Simulation summary

alpha-Ta5Si3 (I4/mcm) by r²SCAN+rVV10//rev-vdW-DF2 (remark: not checked against measurements) → Δ_fG at T = 200 °C within the harmonic approximation -0.655 eV per atom, Δ_fG at T = 300 °C within the harmonic approximation -0.650 eV per atom, Δ_fG at T = 400 °C within the harmonic approximation -0.645 eV per atom